Computed values

crystal  space group  theory  remark  result
HoNbO4  P2/c  r2SCAN meta-GGA  -  formation energy -3.49 eV/atom
TcRu3  P-6m2  r2SCAN meta-GGA  -  density 12.19 g/cm³; energy above competing phases 34 meV/atom; cohesive energy 6.32 eV/atom; states at Fermi level 0.82 per eV per atom
Lu2NiO4  P2_1/c  r2SCAN+U  the magnetic order is undecided  largest atomic moment 1.68 μB; magnetisation 0.00 T; lead of parallel spins over the best other order -0.1 meV per magnetic atom
O6Sb2TiZn  P2_1/c  r2SCAN+rVV10  -  density 4.55 g/cm³; energy above competing phases 79 meV/atom; cohesive energy 4.93 eV/atom
cubic CoSe2  -  r2SCAN+rVV10  -  largest atomic moment 1.09 μB; magnetisation 0.23 T; size of the spin polarisation at Fermi level 96 %; lead of parallel spins over the best other order 99 meV per magnetic atom
AlO6SbSr2  Fm-3m  r2SCAN+rVV10  -  magnetic moment 0.00 μB/atom
In2O9Sc4(01-12) surface  P-3c1  r2SCAN meta-GGA  -  surface energy 1.33 J/m2
Cu5FeSc6O13  P-6m2  r2SCAN+U  -  gain of a spin spiral over the lowest collinear order 16.5 meV per magnetic atom; twist of the spin spiral 743 ° per nm; period of the spin spiral 5 Å; angle from collinear of the spiral's nearest spins that turn 60 °